Simulation summary

Calculations on a ferroelectric o-phase (Pca21) Hf0.5Zr0.5O2 (001) layer between two grounded W (110) contacts (8 cation planes thick, ordered alloy, bcc W strained to fit the film, abrupt single-domain model, polarization counted from cubic fluorite, with Nb in place of all the outermost cations and 1/2 O added for each outermost cation at its top interface) with r2SCAN+rVV10 (remark: not checked against measurements; such voltages were far off in lab checks, mostly with the wrong sign) yield a built-in voltage (top electron barrier minus bottom, at zero displacement field) of -0.12 V.